Calculated properties

In the lab, ZrNiSn (F-43m) shows a shear modulus of 75.1 GPa (half-Heusler, isotropic polycrystal, printed as c44, RUS), a Young's modulus of 187.7 GPa (half-Heusler, polycrystal, hot-pressed, RUS), a Poisson's ratio of 0.262 (half-Heusler, polycrystal, PECS sintered) and a density of 7.81 g/cm³ (MgAgAs type, X-ray density, X-ray powder diffraction).
Task: estimate the r2SCAN meta-GGA result for half-Heusler ZrNiSn.
Answer: shear modulus 80.9 GPa, modulus of elasticity in tension 202 GPa, Poisson's ratio 0.25, theoretical density 7.81 g cm⁻³, bulk modulus B 132 GPa and Ranganathan–Ostoja-Starzewski anisotropy index 0.07

Q: What does r2SCAN meta-GGA give for trigonal Cu2 Ga2 La1 Y1 (P3̄m1)?
A: The resistivity–mean free path product along the worst axis is 19.2 ×10⁻¹⁶ Ω m².

Q: What does r2SCAN meta-GGA give for Sc2Ni2Ga3 (C2/m)?
A: The average volume per atom is 15.5 Å3/atom.

Q: What does r2SCAN meta-GGA give for CaNbAl11 (C2/m)?
A: The resistivity–mean free path product along the worst axis is 26.6 ×10⁻¹⁶ Ω m².